GGA-PBE gives AlIn2GaO6 (R3) a crystallographic density Dx of 6.241 g/cm^3, a ⟨dNN⟩ of 1.995 Å, a lattice constant a of 5.286 Å, a lattice parameter c of 13.93 Å and a ⟨d⟩ from the Al site to its 6 NNs of 1.967 Å.

LDA gives BaHfAg2Sb4 (No. 99) a crystallographic density Dx of 8.600 g/cm^3, a ⟨dNN⟩ of 2.940 Å, a lattice constant a of 4.265 Å, a lattice parameter c of 10.81 Å and a ⟨d⟩ from the Hf site to its 12 NNs of 3.154 Å.

GGA-PBEsol predicts that PbSn (No. 221) has a crystallographic density Dx of 9.586 g/cm^3, a ⟨dNN⟩ of 3.322 Å, a lattice constant a of 3.836 Å and a shortest Pb nearest-neighbor distance of 3.322 Å.

GGA-PBEsol predicts that PdNi3GeSi3 (No. 6) has a crystallographic density Dx of 7.101 g/cm^3, a ⟨dNN⟩ of 2.316 Å, a lattice constant a of 5.263 Å, a lattice parameter b of 3.406 Å, a lattice parameter c of 5.733 Å and a ∠(a, c) of the conventional cell of 90.35 deg.